| Formula | Space group | System | Method | Remark | Result |
|---|---|---|---|---|---|
| Mg-Pt-Ga compound MgPt₅Ga | P4/mmm, No. 123 | neutral interstitial boron, 28-atom host supercell | DFT-HSE06 | - | density of states within about 0.4 eV of the Fermi energy 0.470 states/eV per atom |
| Sc₄InBiN₂ (scandium indium bismuth nitride) | P-6m2, No. 187 | - | DFT-r2SCAN | - | density of states within about 0.4 eV of the Fermi energy 0.471 states/eV per atom |
| CuMnBiSe₃ (copper manganese bismuth selenide) | P2₁/m, No. 11 | (010)-oriented surface, thickness t = 3.9 Å | DFT-r2SCAN | not the ground state | surface formation energy 0.21 J/m² |
| Ti6CuTe2 | P-62m | - | DFT-HSE06 | - | volume 17.4 Å3/atom |
| Ga₄As₃Sb | P1, No. 1 | gallium-site iron (site 8 of 8), 1 out of 16 | DFT-r2SCAN | doubtful: the moment doesn't fit the electron count, so bands are partly filled on this k-mesh | net spin magnetisation per cell 3.867 Bohr magnetons; largest local spin magnetic moment μ_spin 3.416 Bohr magnetons |
| Ag2CdSiSe2Te2 | Fmm2 | As substituting for Te, 1 in 8 | DFT-HSE06 | doubtful: it includes the strain energy of another functional's geometry | ΔE_sub 1.09 eV |
| HgSbP(11-20) surface | P3m1, No. 156 | thickness t = 5.8 Å | DFT-r2SCAN | - | surface formation energy 0.30 J/m² |
| FeCoNi6 | Fm-3m | - | MACE-MPA-0 (machine-learned potential) | - | ν (Hill average) 0.289; longitudinal acoustic velocity (polycrystalline average) 6.380 km s⁻¹; transverse acoustic velocity vT in polycrystalline form 3.476 km s⁻¹; θD^el 518.2 K |